Calculated properties

[DFT-r2SCAN] amorphous phase of In-Ga-Zn-O with 3:2:1 cation stoichiometry, In atom (bonded to 6 O; 3.62 Å from the defect) (the lower in shift of 2 such) at an O vacancy (charge 0; the missing O was bonded to 2 In and 1 Ga; nearest metals In at 1.7 Å, In at 1.9 Å, Ga at 2.6 Å, Ga at 3.1 Å and Ga at 3.4 Å) (remark: not checked against measurements; a learned potential made the glass; with the core hole its sign may differ): ΔEB(In 1s, initial state) with respect to the pristine-film In average = -0.62 eV, initial-state contribution to the In 1s binding energy shift, referenced to the same atom with no defect present = -0.22 eV
[PBEsol on r2SCAN geometries] initially bare cubic TaN(100), then modified (added F: 1.3 per nm²), recoil ejection of F from the surface, momentum imparted along the outward normal to the topmost atom, F, held to the surface by 1 F-Ta bond, 0.77 nm² surface cell at 0 K (remark: not checked against measurements): energy cost of removing a neutral fluorine atom with all atomic positions fixed = 6.36 eV
[rev-vdW-DF2] clean (2 × 1) Si(001) surface, band of the antisymmetric Ge-H stretch of GeH2 bonded to Ge (mixed with the antisymmetric Ge-H stretch of GeH2 bonded to two Ge; one mode per cell) at the reacting site after the step Ge2H6(g) → Ge2H5* + H* (at the two atoms of one dimer (bare Ge and bare Ge)), 2.4 nm² supercell (remark: not checked against measurements; the product may have lower forms): IR intensity per cell with the field normal to the surface = 62 km/mol
[DFT-HSE06] bixbyite In2O3 (Ia-3), tin-magnesium pair (SnIn–MgIn), charge +1, spin 1/2, on the In site with 6 O at a mean 2.18 Å and the In site with 6 O at a mean 2.19 Å, about C1 symmetry, nucleus: In with 6 O at 2.11 to 2.29 Å, 2.29 Å from the atom with the most spin (remark: the isotropic part lacks core polarization): ¹¹⁵In isotropic hyperfine constant = -59.8 MHz, b(¹¹⁵In) (A∥ = a + 2b) = -2.34 MHz
[transition-state theory on HSE06-D3(BJ)//r2SCAN+rVV10] (101)-oriented alpha-cristobalite SiO2 with a silanol number of 4.9 OH/nm2 (all single silanols), reaction O-Sn(OMe)3* + NH3 → O-Sn(NH2)(OMe)2* + MeOH (co-reactant's ligand exchange; following O-H* + Sn(OMe)4 → O-Sn(OMe)3* + MeOH; the grafted Sn is bonded to one O and one OH of the surface), 1.63 nm² surface cell (remark: r2SCAN+rVV10 missed its lab check on barriers; the products lie above the transition state): log10 of the rate constant (s⁻¹) for reaction from the adsorbed state at 100 °C = 6.6, log10 of the rate constant (s⁻¹) for reaction from the adsorbed state at 200 °C = 8.0, log10 of the rate constant (s⁻¹) for reaction from the adsorbed state at 300 °C = 8.8, log10 of the rate constant (s⁻¹) for reaction from the adsorbed state at 400 °C = 9.5
[PBEsol on HSE06 geometries] baddeleyite (ZrO2), nitrogen-carbon pair (NO–CO), charge +2, spin 1/2, on the O site with 3 Zr at a mean 2.09 Å and the O site with 3 Zr at a mean 2.09 Å, about C1 symmetry, nucleus: O with 4 Zr at 2.12 to 2.37 Å, 3.53 Å from the atom with the most spin: a_iso(¹⁷O) = -4.81 MHz, ¹⁷O anisotropic HFCC A_aniso (A∥ = A_iso + 2A_aniso) = -1.71 MHz, electric quadrupole interaction constant eQV_zz/h of O-17 = -0.58 MHz, site spin magnetisation (Voronoi-cell integration) = 0.012 electrons
[r2SCAN+rVV10] (0001)-oriented β-Si3N4 with 6.0 NH2 and 6.0 NH surface species per nm², band of the antisymmetric N-H stretch of NH2 bonded to Si (one mode per cell) at the reacting site before the step N-H* + N-HfCl3* → (N)2HfCl2* + HCl (earlier: HfCl4 binds at N-H and loses Cl as HCl), 1.5 nm² supercell: mean internuclear distance r of the bonds taking part in the stretch = 1.008 Å, k∥ (Cartesian, interatomic, along the bond) = 43.1 eV/Å²
[DFT-r2SCAN] added Rh atom in a-Hf2Si2O5N2, defect charge +3, energetically preferred site of each cell, arithmetic mean over cells (remark: a learned potential made the glass; charge or spin leaves the guest in some cells): net atomic charge of Rh from Bader analysis = 0.80 e, total magnetic moment = 1 μB
[DFT-HSE06] rhombohedral perovskite LaAlO3, nitrogen-fluorine pair (NO–FO), minimum-energy configuration at every charge state (remark: rough, as the host's stress is far from linear; the supercell may bias an open shell's anisotropy; not checked against measurements): ∂E^f/∂ε_biax, (001) plane, tensile ε > 0, q = +1, EF = VBM = -75 meV/%, dE_f/dε for uniaxial stress ∥ [100] (ε > 0 in tension, q = +1, EF = E_VBM, min. over orientations) = -50 meV/%, max. dE_f/dε over orientations (uniaxial stress ∥ [100], tensile ε > 0, q = +1, EF = E_VBM) = 12 meV/%
[r2SCAN ΔSCF on r2SCAN+rVV10 geometries] bare Si0.5Ge0.5(100), with buckled dimers (p(2×2)), N atom (bonded to 2 C and Si) of intact adsorbed SiMe2(NMe2)2, coverage 0.82 per nm² (remark: not checked against measurements; one random arrangement of the alloy; at best metastable, as a reacted form is lower): N 1s core-level shift with respect to N bound to 2 C and Si in gaseous bis(dimethylamino)dimethylsilane = 0.87 eV, initial-state contribution to the N 1s core-level shift relative to N bonded to 2 C and Si in gas-phase SiMe2(NMe2)2 = 2.08 eV, N 1s ΔEB, final-state part (ref. N bonded to 2 C and 1 Si in SiMe2(NMe2)2 gas) = -1.21 eV
[DFT-r2SCAN] a-In-Ga-O (cation ratio In:Ga = 1:5), O atom (bonded to 3 Ga; 3.96 Å from the defect) at interstitial H (charge -1; as a hydroxyl; nearest metals Ga at 2.3 Å, Ga at 2.5 Å, Ga at 2.6 Å, Ga at 2.7 Å and Ga at 2.7 Å) (remark: such values missed their lab check; a learned potential made the glass; metals trap two of the electrons, and in HSE06 such forms are almost never as stable as charge +1; includes a lasting rearrangement of the glass): ¹⁷O quadrupolar coupling constant C_Q = 2.86 MHz, quadrupolar asymmetry = 0.62
[ωB97X-D3(BJ)] gaseous AsMe2(NiPr2)⁺, doublet, cation of: (diisopropylamino)dimethylarsine (remark: the ion is at best metastable): ZPE = 7.412 eV
[DD-PBE0 on HSE06 geometries] wurtzite GaN (P63mc), hydrogen-manganese pair (H_i–Mn_Ga), charge +1, spin 2, about Cs symmetry, nucleus: Ga with 4 N at 1.94 to 2.02 Å, 4.45 Å from the atom with the most spin (remark: the isotropic part lacks core polarization): ⁶⁹Ga isotropic hyperfine coupling = 19.6 MHz, axial hyperfine coupling constant b of ⁶⁹Ga (with A∥ = a + 2b) = 2.00 MHz
[DFT-r2SCAN] GaSb (F-43m), under uniaxial tension along [210], all other stress components relaxed: Ga-Sb bond length (most elongated bond of this type) under a tensile strain of 27.5% = 2.932 Å
[r2SCAN+rVV10] clean (2×2)-reconstructed GaAs(111)B surface, reaction SiH4(g) → SiH3* + H* (dissociative adsorption) at two atoms of one trimer (bare As and bare As), surface cell area 1.66 nm² (remark: this method missed its lab check on barriers; a lower path may exist): forward reaction barrier from the adsorbed state = 1.95 eV, apparent activation energy (TS relative to the separated reactants) = 1.72 eV, overall energy barrier (largest rise from any state to a later one) = 1.95 eV
[binary-encounter-Bethe (BEB) theory on G0W0 levels//ωB97X-D3(BJ)] gaseous SnF2Cl2, name: dichlorodifluorotin (remark: not checked against measurements): peak position of the electron-impact ionization cross section = 83 eV
[DFT-r2SCAN] a-Ga-Zn-O (cation ratio Ga:Zn = 1:2), O atom (bonded to 1 Ga and 3 Zn; 3.03 Å from the defect) at interstitial H (charge -1; as a hydroxyl; nearest metals Zn at 2.2 Å, Zn at 2.4 Å, Zn at 2.4 Å, Zn at 2.4 Å and Zn at 2.7 Å) (remark: not checked against measurements; a learned potential made the glass; metals trap two of the electrons, and in HSE06 such forms are almost never as stable as charge +1; includes a lasting rearrangement of the glass; without the cell's charged background, about 0.2 eV higher per unit of positive charge; with the core hole its sign may differ): ΔEB(O 1s, initial state) with respect to the pristine-film O average = 0.48 eV, initial-state contribution to the O 1s binding energy shift, referenced to the same atom with no defect present = 0.46 eV
[G0W0@ωB97X-D3(BJ)//ωB97X-D3(BJ)] gaseous Co(EtCp)2, name: bis(ethylcyclopentadienyl)cobalt (remark: not checked against measurements): BE of occupied level 19 (levels counted from the highest, degeneracies grouped) = 13.6 eV, BE of occupied level 20 (levels counted from the highest, degeneracies grouped) = 13.7 eV, BE of occupied level 21 (levels counted from the highest, degeneracies grouped) = 13.7 eV, BE of occupied level 22 (levels counted from the highest, degeneracies grouped) = 13.7 eV, BE of occupied level 23 (levels counted from the highest, degeneracies grouped) = 14.4 eV, BE of occupied level 24 (levels counted from the highest, degeneracies grouped) = 15.1 eV
[DFT-r2SCAN] amorphous phase of In-Ga-Zn-O with 2:1:2 cation stoichiometry, O atom (bonded to 2 In and 1 Ga; 3.95 Å from the defect) at interstitial H (charge -1; as a hydroxyl; nearest metals In at 2.7 Å, Zn at 2.7 Å, Zn at 2.7 Å, Ga at 2.9 Å and Zn at 3.0 Å) (remark: such values missed their lab check; a learned potential made the glass; metals trap two of the electrons, and in HSE06 such forms are almost never as stable as charge +1; includes a lasting rearrangement of the glass): ¹⁷O quadrupolar coupling constant C_Q = 3.86 MHz, quadrupolar asymmetry = 0.78
[DLPNO-CCSD(T)/CBS//B3LYP-D4 plus ωB97M-V/SMD solvation] Si-O bond-breaking step in wet etching of SiO2 (modeled by the Si(OSiH3)(OH)2-OH cluster) by liquid water, 3 additional explicit water molecules, pure water, associative pathway, not the lowest one found (remark: this method missed its lab check): largest free energy barrier at 25 °C measured from the reactants or any preceding minimum = 96.2 kJ/mol
[DFT-HSE06] an O vacancy with added NH near the interface of amorphous Al2O3 on β-Ga2O3(-201), 1.1 Å into the β-Ga2O3 from interface 1 (remark: one site in one model; the passivant doesn't stay bonded at the defect; includes a wider rearrangement of the stack; this method missed its lab check): (+2/0) charge transition level above the VBM of β-Ga2O3 = 1.64 eV
[HISS + transition-state theory with r2SCAN prefactors] one H substituting for O in amorphous In-Ga-Sn oxide (In:Ga:Sn = 1:1:1), mean across sites (remark: a learned potential made the glass; not checked against measurements; in r2SCAN it would probably ionise first at some sites): common logarithm of the jump frequency in s⁻¹, lowest-barrier step from H on a metal to a hydroxyl group, charge +1, 100 °C = -5.5, common logarithm of the jump frequency in s⁻¹, lowest-barrier step from H on a metal to a hydroxyl group, charge +1, 250 °C = -0.3, common logarithm of the jump frequency in s⁻¹, lowest-barrier step from H on a metal to a hydroxyl group, charge +1, 400 °C = 2.7
[HSE06-D3//r2SCAN+rVV10] EtSH adsorbed on bare 4H-SiC(11-20), coverage 0.93 per nm², reacted: split into C2H5S (on Si) and H (on C), 1 S-H bond opened (remark: the same calculation in r2SCAN+rVV10 missed its lab check; other products may be lower): reactive chemisorption energy, gas-phase reference (negative = exothermic) = -3.36 eV
[rev-vdW-DF2] InGaZnO4 (amorphous, surface OH: 6.9 nm⁻²), band of the antisymmetric C-H stretch of CH3 bonded to Al (2 modes per cell) at the reacting site before the step O-AlMe(OiPr)* + H2O → O-Al(OH)(OiPr)* + CH4 (earlier: AlMe2(OiPr) monomer binds at O-H and loses Me as CH4), 1.2 nm² supercell (remark: such values missed their lab check in r2SCAN+rVV10; one small patch, and a learned potential made the glass): intensity-weighted mean harmonic frequency = 3000 cm^-1